{"formula": "rhombohedral GeSiO3", "sg": "R-3, no. 148", "xc": "DFT (PBEsol)", "remark": "without LO-TO splitting", "maximum zone-center phonon frequency (no LO-TO splitting) [cm^-1]": 772}